DFT results

Ti2Mo2C3 (C2/m)
functional: r2SCAN
size of the Mo NMR quadrupolar coupling CQ: 3.97 MHz
maximum molybdenum nuclear quadrupole resonance (NQR) frequency: 1.19 MHz

BaSr2Ga (I4/mmm)
functional: r2SCAN
size of the Ga NMR quadrupolar coupling CQ: 7.44 MHz
maximum gallium nuclear quadrupole resonance (NQR) frequency: 3.72 MHz

CaPd7Bi2 (I4/mmm)
functional: r2SCAN
size of the Bi NMR quadrupolar coupling CQ: 229 MHz
maximum bismuth nuclear quadrupole resonance (NQR) frequency: 38.2 MHz

BaEr2CuO5 (Pnma)
functional: r2SCAN+U
size of the Cu NMR quadrupolar coupling CQ: 71.7 MHz
maximum copper nuclear quadrupole resonance (NQR) frequency: 35.9 MHz

RbCr3Se3 (P63/m)
functional: r2SCAN
size of the Cr NMR quadrupolar coupling CQ: 10.1 MHz
maximum chromium nuclear quadrupole resonance (NQR) frequency: 5.60 MHz
selenium electric field gradient (Vzz): -6.25 ×10²¹ V/m²
Se quadrupolar asymmetry parameter ηQ: 0.38

C12H18BrNO3 (P21)
functional: r2SCAN+rVV10
size of the Br NMR quadrupolar coupling CQ: 499 MHz
maximum bromine nuclear quadrupole resonance (NQR) frequency: 250 MHz